Calculations on the initially bare hexagonal La2O3(0001) surface with 2 Cl in place of each of 0.8 O per nm² (simulation cell with a 1.20 nm² cross-section parallel to the surface) with r2SCAN+rVV10 yield a change in the vacuum level from the unmodified surface, with potentials aligned deep in the slab of 0.66 eV.
Calculations on originally adsorbate-free β-Si3N4(10-10) with 4.5 × 10¹⁴ N atoms/cm² each replaced by 3 Br (simulation cell with a 1.32 nm² cross-section parallel to the surface) with RPBE//r2SCAN+rVV10 (remark: a rebuilt layer, which a real surface needn't reach) yield a change in the vacuum level from the unmodified surface, with potentials aligned deep in the slab of -0.06 eV.
Calculations on H-passivated Ge(110) (one H per top Ge atom) in which 0.7 H/nm² have been swapped for Cl (simulation cell with a 1.36 nm² cross-section parallel to the surface) with HSE06//r2SCAN+rVV10 (remark: r2SCAN+rVV10 missed its lab check on level shifts) yield a change in the vacuum level from the unmodified surface, with potentials aligned deep in the slab of 0.25 eV.
Calculations on reconstructed hydroxylated tetragonal SrTiO3(001) with SrO termination, μ2-OH bridging two Sr plus lattice OH, after substitution of 3.3 OH/nm² by Cl (simulation cell with a 1.21 nm² cross-section parallel to the surface) with r2SCAN+rVV10 yield a change in the vacuum level from the unmodified surface, with potentials aligned deep in the slab of 2.63 eV.
Calculations on the surface obtained from clean α-Al2O3(1-102) by exchanging 0.8 O/nm² for 2 Br apiece (simulation cell with a 1.22 nm² cross-section parallel to the surface) with r2SCAN+rVV10 yield a change in the vacuum level from the unmodified surface, with potentials aligned deep in the slab of 0.90 eV.
With rev-vdW-DF2//r2SCAN+rVV10, we obtain for 3.7 HF nm⁻² on initially bare 4H-SiC(11-20) (simulation cell with a 1.07 nm² cross-section parallel to the surface) (remark: r2SCAN+rVV10 missed its lab check on level shifts) a change in the vacuum level from the unmodified surface, with potentials aligned deep in the slab of 0.10 eV.
Calculations on hydroxylated monoclinic HfO2 (001) surface with 7.6 bridging OH/nm², after uptake of 0.9 HCl/nm² (simulation cell with a 1.05 nm² cross-section parallel to the surface) with RPBE//r2SCAN+rVV10 yield a change in the vacuum level from the unmodified surface, with potentials aligned deep in the slab of 0.01 eV.
With RPBE//r2SCAN+rVV10, we obtain for bare buckled-dimer Si(100), p(2×2) cell, following nitrogen adsorption to 6.8 × 10¹⁴ cm⁻² (simulation cell with a 1.18 nm² cross-section parallel to the surface) (remark: a rebuilt layer, which a real surface needn't reach; r2SCAN+rVV10 missed its lab check on level shifts) a change in the vacuum level from the unmodified surface, with potentials aligned deep in the slab of 0.19 eV.